Calculated properties

formula, symmetry, system, theory, remark, result
free-standing (100) slab of nonpolar orthorhombic (Pbcn) Hf0.5Zr0.5O2 with 6 cation layers, -, "4.9 x 5.7 x 5.2 Å reference cell for hkl, interleaved Hf and Zr planes, uncovered surfaces", r2SCAN+rVV10, this method missed its lab check, "change from the bulk in the spacing between cation layers 1 and 2 (counted from the surface, mean of both faces) -0.9 %; change from the bulk in the spacing between cation layers 2 and 3 (counted from the surface, mean of both faces) 0.4 %; change from the bulk in the spacing between cation layers 3 and 4 (counted from the surface, mean of both faces) -0.2 %"
stepped Ru(10-15) with one top-plane Ru atom replaced by Hf, -, -, RPBE on rescaled rev-vdW-DF2 geometries, the same calculation in rev-vdW-DF2 missed its lab check on pure metals, "substitution energy (Hf taken from solid Hf, Ru returned to solid Ru) -1.63 eV; segregation energy (from the like site 3.9 Å deep, negative if this site is favored) -0.77 eV"
amorphous SiO2 with 4.1 OH per nm², -, "band of the bend of OH bonded to Si (mixed with the antisymmetric Si-O stretch of OH bonded to Si; the 3rd highest in wavenumber of 4 such; one mode per cell) at the reacting site before the step O-H* + HfCl4 → O-HfCl3* + HCl, 1.5 nm² cell", rev-vdW-DF2, "such values missed their lab check in r2SCAN+rVV10; one small patch, and a learned potential made the glass", harmonic wavenumber 939 cm-1
Nb2CAs MAX phase, #194, crystal structure from r2SCAN, PBEsol, -, ballistic conductance per area (across the (0001) plane) 0.654 ×10¹⁵ S/m²; ballistic conductance per area (across the (10-10) plane) 0.562 ×10¹⁵ S/m²; ballistic conductance per area (across the (11-20) plane) 0.565 ×10¹⁵ S/m²; ballistic conductance per area (across the (10-11) plane) 0.572 ×10¹⁵ S/m²
gas-phase dissociative ionization e⁻ + Al(MeCp) → Al + MeCp⁺ + 2 e⁻, -, -, CCSD(T)//ωB97X-D3(BJ), not checked against measurements; a ground state's spin is unsure, thermochemical threshold energy at 0 K 12.02 eV
gas-phase dissociation n-C3F7I → n-C3F7 + I, -, parent molecule: heptafluoro-1-iodopropane, PBE0-D3(BJ)//ωB97X-D3(BJ), not checked against measurements, bond dissociation energy at 0 K 2.10 eV
clean (111) surface of platinum in comparison with amorphous SiO2 bearing 4.1 OH per square nanometer, -, "initial uptake of HfI4 with no inhibitor, 10 Pa precursor partial pressure", transition-state theory on r2SCAN+rVV10 (no better than guessing on published processes), "this method missed its lab check on sticking probabilities; first steps on ideal surfaces, not a film's selectivity; one patch of a glass that a learned potential made; the reference surface relaxed to a lower form; the slab has a lower form; this approach missed its lab check on selectivity; uptake on Pt(111) may be too high", log10 of the uptake rate on Pt(111) over that on SiO2 (150 °C) 0.0; log10 of the uptake rate on Pt(111) over that on SiO2 (250 °C) 0.0; log10 of the uptake rate on Pt(111) over that on SiO2 (350 °C) 0.0
zinc-blende-type Ga0.75Sc0.25N alloyed with Gd at a cation fraction of 16.7%, -, "fully relaxed Ga28Sc12Gd8N48 supercell, one special quasi-random structure", r2SCAN+rVV10, -, effective coordination number of Ga 4.0; mean bond length of Ga 1.975 Å; effective coordination number of Sc 4.0; mean bond length of Sc 2.080 Å; effective coordination number of Gd 4.0; mean bond length of Gd 2.250 Å
the gas-phase dissociative electron attachment e⁻ + Ni(CO)3(PMe3) → Ni(CO)2(PMe3)⁻ + CO, -, -, B2GP-PLYP-D3(BJ)//ωB97X-D3(BJ), not checked against measurements; the double hybrid and the other functionals disagree; spin-contaminated, thermochemical threshold energy at 0 K 2.69 eV
MeCp-precovered Ir(111) (2.5 ligands/nm²) with adsorbed H2, -, lateral cell area: 1.61 nm², rev-vdW-DF2, -, H-H bond length within the adsorbate 0.75 Å
the gas-phase protolysis SiH2Cl2 + H2O2 → SiHCl2OOH + H2, -, -, r2SCAN-D4//ωB97X-D3(BJ), the same calculation in ωB97M-V missed its lab check on activation energies, "activation enthalpy at 298 K (from separated reactants, singlet path) 105.5 kJ/mol"
added Cu atom in a-SiBCN (8% H), -, averaged over the lowest-energy site in each cell, r2SCAN+rVV10 on r2SCAN geometries, not checked against measurements; the glass is a bond-switching model; the guest binds to a flaw of the glass in some cells; an electronic state is unsure, transition level above valence band (+2/+1) 0.34 eV
tungsten nitride (W2N), #141, crystal structure from r2SCAN, LAK, the lattice has imaginary phonons at 295 K in one or more functionals, "product ρλ of resistivity and mean free path (constant mean free path, along a) 8.28 ×10⁻¹⁶ Ω m²; product ρλ of resistivity and mean free path (constant mean free path, along c) 10.7 ×10⁻¹⁶ Ω m²; product ρλ of resistivity and mean free path (constant mean free path, from the conductivity's mean over directions) 8.96 ×10⁻¹⁶ Ω m²"
GaF3(01-12) at its fivefold site, -, "reaction Ga(NMe2)2* + F* + Ga(NMe2)3(g) → Ga(NMe2)3* + GaF(NMe2)2(g) at a top Ga atom (originally bonded to 5 F), A = 2.01 nm² per surface cell", RPBE//r2SCAN+rVV10, not checked against measurements; a state may be metastable, reaction energy of the ligand's uptake 0.22 eV
electron-impact cracking of CoH(CO)2 gas to CoH(CO)⁺ + CO + 2e⁻, -, -, r2SCAN-D4//ωB97X-D3(BJ), not checked against measurements; a ground state's spin is unsure, thermochemical threshold energy at 0 K 9.97 eV
reaction MoCpN* → Mo(Cp)* + N* on Mo(110), -, -, harmonic transition-state theory on rev-vdW-DF2, this method missed its lab check on barriers, "log10 of the forward rate constant in s⁻¹ (200 °C) 2.7; log10 of the forward rate constant in s⁻¹ (300 °C) 4.6; log10 of the forward rate constant in s⁻¹ (400 °C) 5.8; log10 of the backward rate constant in s⁻¹ (300 °C, per site at unit coverages) 7.3"
tetragonal (P42/nmc) HfO2 with Al on 6.25% of the cation sites and Nb on 6.25% of the cation sites, -, "clamped to the polar phase's (001) plane at -2% biaxial strain, in its own lowest orientation, one quasi-random Hf28Al2Nb2O64 cell", PBEsol, "not checked against measurements; the tetragonal cell is distorted, and is tetragonal only on average", shortest edge of the pseudocubic cell 4.881 Å; middle edge of the pseudocubic cell 5.126 Å; longest edge of the pseudocubic cell 5.255 Å
sinoite (Si2N2O), -, "point defect P_Si, defect charge of -1", r2SCAN, -, Bader charge of O (one atom 1.5 Å from the defect's centre) -1.59 e; Bader charge of N (mean over 2 atoms 1.6 Å from the defect's centre) -2.20 e; Bader charge of N (one atom 2.4 Å from the defect's centre) -2.21 e; Bader charge of Si (mean over 2 atoms 2.8 Å from the defect's centre) 3.12 e; Bader charge of Si (mean over 3 atoms 3.0 Å from the defect's centre) 3.12 e; Bader charge of N (one atom 3.0 Å from the defect's centre) -2.29 e
"CN(ads) layer on HfSi(210) (Si-term., b < c < a)", -, lateral cell area: 1.07 nm², rev-vdW-DF2, not checked against measurements; the surface itself rearranges; at best metastable in rev-vdW-DF2, "mean formation energy per adsorbate (9.4 per nm², against CH4(g), NH3(g) and H2(g)) 2.58 eV"
clean TiN(100), -, "C atom (bonded to 2 H, N and C) of intact adsorbed BuNH2, adsorbate coverage of 0.86 per nm²", RPBE ΔSCF on r2SCAN+rVV10 geometries, not checked against measurements; the hole is probably overscreened in this small cell, "core-level C 1s binding-energy shift (relative to C bonded to 2 H, N and C in gaseous BuNH2, after adding the adsorbate-free surface's work function) -1.28 eV"
OH on the Si-terminated (111) surface of CoSi2 precovered with 10.8 O/nm², -, lateral cell area: 1.12 nm², rev-vdW-DF2, this method missed its lab check on clean surfaces; the surface itself rearranges; the layer rearranges into a lower form than its reference; an adsorbed state may be short-lived; the layer has a lower arrangement that the search missed; may include a further rebuilding of the surface, formation energy (against H2O(g) and H2(g)) -1.81 eV; change in adsorption energy from the clean surface (positive if weaker) -1.11 eV
reaction SiCl4* → SiCl3* + Cl* on Si-terminated PtSi(011) (axes b < a < c) precovered with 15.8 Si per nm², -, lateral cell area: 1.58 nm², optB88-vdW//rev-vdW-DF2, the same calculation in rev-vdW-DF2 missed its lab check on clean surfaces' barriers; the search may have missed a lower arrangement of the layer, "activation barrier from the adsorbed reactant 0.58 eV; energy of the transition state relative to the gas-phase reactant 0.02 eV; energy of the transition state less that on the clean surface, both relative to the gas -0.01 eV"
the intermediate in the aqueous oxidation of the Si-Si bond of SiF-Si under the dimer of a nine-atom cage cut from Si(100) and capped with H (a cluster model of silicon) by HO2⁻, -, "3 further explicit waters, etchant at 1 mol/L, multistep oxidation; at this point: adduct", ωB97M-V/SMD//B3LYP-D4, -, Si-Si Wiberg bond order (bond to the leaving group) 0.91; intrinsic atomic orbital charge on the central Si 0.78 e; intrinsic atomic orbital charge on the leaving Si 0.17 e; Si-O Wiberg bond order (new bond) 0.62
gas-phase dissociative electron attachment e⁻ + Mo(CO)2(CNMe) → Mo(CO)2 + CNMe⁻ (as loosely held pieces), -, CNMe: methyl isocyanide, CCSD(T)//ωB97X-D3(BJ), not checked against measurements; some of this molecule's thresholds have a large triples correction; a ground state's spin is unsure, thermochemical threshold energy at 0 K 2.71 eV
copper atom replacing tin in a free-standing 1T-SnS2 monolayer, -, -, rev-vdW-DF2, the same atoms are lower as another defect; such values missed their lab check, transition level above valence band (+2/+1) -0.33 eV; transition level below conduction band (+2/+1) 1.81 eV; transition level relative to the vacuum level (+2/+1) -7.27 eV; transition level above valence band (+1/0) 0.22 eV; transition level below conduction band (+1/0) 1.26 eV; transition level relative to the vacuum level (+1/0) -6.72 eV
"dissociative electron ionization of gaseous B(CF3)3 to CF3, rearranged B(CF3)2⁺ and 2e⁻", -, -, ωB97M-V//ωB97X-D3(BJ), not checked against measurements, thermochemical threshold energy at 0 K 9.94 eV
methylated silica glass (SiCOH) with equal numbers of methyl groups and Si atoms (simulation cell Si22C22O33H66), -, "reaction Si-O + HF → Si-F + H-O of one molecule with one Si-O bond, attack at the Si of one SiO3C1 unit, 1.63 Å bond taken as typical, leaving O shared by 2 Si with a bridging angle of 133°", r2SCAN+rVV10, "barely checked against measurements; the glass is a bond-switching model; probably about 0.2 eV too low, to judge by coupled cluster on molecules", transition-state energy (relative to the free gas and the empty glass) 0.87 eV; activation barrier (from the molecule's lowest state beside the bond) 1.16 eV
alpha-Al2O3, R-3c, "As on Al's site, charge +1, spin 1/2, about C3 symmetry, nucleus: O with 3 Al at 1.87 to 1.99 Å and 1 As at 1.93 Å, 1.93 Å from the atom with the most spin, mean of 3 alike", HSE06, this charge is never the stable one, isotropic ¹⁷O hyperfine coupling a -105 MHz; axial ¹⁷O hyperfine coupling b (A∥ = a + 2b) -24.4 MHz; quadrupole coupling eQVzz/h of ¹⁷O -4.34 MHz; field-gradient asymmetry η 0.71; net spin on the atom (in its Voronoi cell) 0.138 electrons; net s spin on the atom (in its PAW sphere) 0.012 electrons
N2H4 on Si(111) terminated by one H atom per surface Si atom, -, "intact molecule, surface coverage 0.87 nm^-2", r2SCAN+rVV10, -, net Bader charge on the adsorbate 0.01 e; vacuum level shift on adsorption -0.38 eV
180° domain wall on the (100) plane in tetragonal PbTiO3, -, with a and b clamped to SrTiO3, LDA on r2SCAN+rVV10 geometries, not checked against measurements, wall energy 185.2 mJ/m²
amorphous In-Ga-Zn oxide (In:Ga:Zn = 2:2:1), -, "O atom (bonded to 1 In and 2 Ga; 3.27 Å from the defect) at interstitial H (charge -1; as H on metal; nearest metals Ga at 1.6 Å, In at 1.9 Å, Ga at 2.7 Å, Zn at 3.1 Å and Ga at 3.2 Å)", LAK on r2SCAN geometries, "such values missed their lab check; a learned potential made the glass; usually not the lowest form at this charge; the sign means little, as η is near 1", quadrupole coupling C_Q of ¹⁷O -4.24 MHz
gaseous gallium tribromide (GaBr3), -, "Br atom (bonded to Ga; one of 3 alike), isolated, in vacuum", HSE06 ΔSCF on r2SCAN+rVV10 geometries, "its lab check passed, but lacked some of these elements", "core-level Br 3d5/2 binding energy (from the vacuum level, calibrated to one measured line) 76.36 eV; core-level Br 3d5/2 binding-energy shift (relative to Br bonded to H in gaseous HBr) -1.00 eV"